Q: What does r2SCAN give for Sc2PdPt (space group Fm-3m, #225)?
A: The absorption cross section per unit volume of a small sphere in water from 400 to 700 nm is 31 μm²/μm³ and the absorption cross section per unit volume of a small sphere in water from 700 to 1350 nm is 6.3 μm²/μm³.

Q: What does r2SCAN+U give for CrReO4 (space group C2/m, #12)?
A: The mean Bader effective charge QB of Cr is 1.92 e, the mean Bader effective charge QB of Re is 2.51 e and the mean Bader effective charge QB of O is -1.11 e.

Q: What does r2SCAN give for Nb15MoO40F (space group C2)?
A: The E_form is -2.8 eV atom⁻¹.

Q: What does r2SCAN+rVV10 give for BiAtCl4 (space group C2/c, #15)?
A: The energy above the ground-state hull is 76 meV per atom, the density ρ is 3.94 g/cm^3 and the formation energy per atom including spin-orbit coupling is -0.818 eV atom⁻¹.

Task: estimate the r2SCAN result for lanthanum aluminium oxide (space group C2/c, #15).
Answer: n-type DOS effective mass 5.7 m0, effective density of states at the conduction band edge at 300 K 3.4e+20 cm^-3, energy of the next conduction band above the lowest one 0.00 eV, effective mass of a hole (m*h) 3.6 m0, m*_DOS,h 7.3 m0 and effective DOS Nv (T = 300 K) 4.9e+20 cm^-3

Q: What does r2SCAN+rVV10 shifted to the HSE06 gap give for C7H8O2S (space group P21/c, #14)?
A: The long-wavelength limit of the optical refractive index n∞ is 1.74, the clamped-ion dielectric permittivity ε(∞) is 3.03, the n(589 nm) is 1.78, the static electronic birefringence is 0.160, the Δn at 589 nm is 0.178 and the V-number is 28.

Q: What does r2SCAN give for Zr11Ni4Au9 (space group Cmmm)?
A: The N_4d(EF) of Zr in states/(eV·Zr atom) is 0.68, the N_3d(EF) of Ni in states/(eV·Ni atom) is 0.23 and the N_5d(EF) of Au in states/(eV·Au atom) is 0.083.

Q: What does r2SCAN give for NaGaNpO5 (space group C2/c, #15)?
A: The average electron effective mass is 3.60 m0.

Task: estimate the r2SCAN result for YbNi3 (space group R-3m, #166).
Answer: nearest-neighbour spacing d(Ni–Ni) 2.40 Å and NN Yb–Ni separation 2.83 Å

Q: What does r2SCAN give for PrAuGe (space group P63mc, #186)?
A: The bulk modulus B is 91 GPa.

Task: estimate the r2SCAN result for Sc2HfIr2 (space group P-3m1).
Answer: absorption cross section per unit volume of a small sphere in water from 400 to 700 nm 13 μm²/μm³ and absorption cross section per unit volume of a small sphere in water from 700 to 1350 nm 6.5 μm²/μm³

Task: estimate the r2SCAN result for SrLa2In2 (space group P4/mbm).
Answer: ρλ product along the least favorable axis 71.0 ×10⁻¹⁶ Ω m² and transport spin polarization 13 %

Task: estimate the HSE06 result for NaAg2PS4 (space group I-42m, #121).
Answer: calculated minimum direct band gap 3.20 eV and calculated fundamental gap including spin–orbit effects 2.73 eV

Task: estimate the r2SCAN shifted to the HSE06 gap result for Ruddlesden–Popper Li2CaTa2O7 (space group Pnma, #62).
Answer: refractive index na at 589 nm 2.02, refractive index along the b axis at 589 nm 2.06 and refractive index along the c axis at 589 nm 2.03

Q: What does r2SCAN give for CoRh5Zn4 (space group P4/mmm, #123)?
A: The average QTAIM atomic volume of Co is 10.2 Å^3, the average QTAIM atomic volume of Rh is 16.1 Å^3 and the average QTAIM atomic volume of Zn is 10.5 Å^3.

Task: estimate the r2SCAN result for Cu2CoTi3S8 (space group R-3m, #166).
Answer: net magnetization 0.1 μB per atom